First-principles data

* KCuH3 [No. 140], Ba replacing K (Ba_K), 1-in-8 replacement: DFT (PBEsol) (remark: doubtful) ΔE_sub -1.67 eV
* In2NAs [No. 26]: r2SCAN+D3(BJ) electronic density of states near the Fermi level (within about 0.4 eV) 0.051 states/eV per atom
* Pd4SnPbGe2 [No. 9]: DFT-LDA density 10.70 g/cm^3, avg. NN distance rNN 2.552 Å, a-axis length 7.094 Å, b lattice parameter 12.54 Å, c 7.197 Å, lattice parameter β (conventional cell) 119.5 deg
* 3R-molybdenum(IV) selenide, ultrathin sheet, 3L: rev-vdW-DF2 (remark: doubtful) electron affinity (EA) 4.07 eV
* WSi3C4 [No. 215]: DFT (PBE) volume 11.6 Å^3/atom
* MoPtNi(100) surface [No. 44], film thickness 6.7 Å: PET-OMat-S (machine-learned potential) specific surface energy 2.51 J m-2
* Si6C3SnGe2 [No. 8]: r2SCAN+SOC (remark: doubtful: it includes the strain energy of another functional's geometry) formation energy per atom 0.37 eV atom⁻¹
* CdHgSTe(11-20) surface [No. 160], film thickness 6.6 Å: DFT (PBEsol) electron affinity (EA) 4.36 eV
* Si8CGe7 [No. 38], As replacing Ge (As_Ge) (site 2 of 4), As doping level: 14.3%: GFN1-xTB (tight binding) electronic density of states near the Fermi level (within about 0.4 eV) 0.145 states/eV per atom
* In2PAs(110) surface [No. 122], film thickness 4.2 Å: DFT (PBEsol) avg. NN distance rNN 2.516 Å, distance between the top and bottom atomic planes of the slab 2.806 Å, shortest interatomic contact 2.483 Å
* CrFeB4 [P-6m2], Ni substituting for Fe, 1 in 4: DFT (PBE) electronic density of states near the Fermi level (within about 0.4 eV) 0.454 states/eV per atom
* Zn5SeTe4(11-20) surface [No. 160], film thickness 4.2 Å: r2SCAN+D3(BJ) calculated band-gap energy 2.88 eV
* Pt2GeSi [No. 11]: DFT (PBEsol) a-axis length 5.650 Å, b lattice parameter 3.647 Å, c 6.016 Å, density 13.15 g/cm^3, avg. NN distance rNN 2.438 Å, lattice parameter β (conventional cell) 90.35 deg
* Al3B5N8 [No. 8], neutral B-on-Al antisite (B_Al) (site 2 of 3), 32-atom host supercell: HSE06 hybrid DFT calculated maximum bandgap in the neighbourhood of the Fermi energy 4.193 eV, calculated gap between the highest occupied and lowest unoccupied levels 4.193 eV
* ScAl5In2N8 [No. 10]: DFT-LDA (remark: doubtful) hole eff. mass (directional harmonic avg.) 0.665 m_e
* ZB indium monophosphide(110) surface, film thickness 8.4 Å: HSE06@PBE calculated band-gap energy 1.83 eV [observed: bulk InP (zincblende, F-43m): band gap = 1.42 eV (0 K)]
* CoNiSi4 [No. 166], Ge replacing Si (Ge_Si) (4-fold site), Ge doping level: 6.25%: r2SCAN meta-GGA a-axis length 3.781 Å, c 18.55 Å, mean distance between the dopant and its 4 nearest neighbours 2.348 Å, relative change in mean atomic volume 0.954 %
* Ge3Si [P-6m2], Sb substituting for Si, 25% Sb: r2SCAN meta-GGA a-axis length 3.991 Å, c 13.46 Å, mean distance between the dopant and its 4 nearest neighbours 2.697 Å, relative change in mean atomic volume 5.457 %
* Ga4SeS5 [No. 1]: HSE06@PBE calculated band-gap energy 2.34 eV
* WIrO4 [No. 113]: DFT-LDA (remark: doubtful: it includes the strain energy of another functional's geometry) formation energy per atom -1.72 eV atom⁻¹
* MgTiNi2Bi2(11-20) surface [No. 160], film thickness 4.3 Å: DFT (PBE) specific surface energy 0.99 J m-2
* elemental tin (Sn) [No. 194], (0001) facet, 7.7 Å slab, dangling bonds saturated with H: DFT (PBE) ionization potential 4.73 eV
* perovskite magnesium metagermanate(001) surface [No. 62], film thickness 9.9 Å: MACE-MPA-0 (machine-learned potential) specific surface energy 1.18 J m-2
* TiTaCN [No. 160], O replacing N (O_N), O doping level: 25%: r2SCAN meta-GGA a-axis length 3.093 Å, c 15.24 Å, mean distance between the dopant and its 6 nearest neighbours 2.301 Å, relative change in mean atomic volume 0.784 %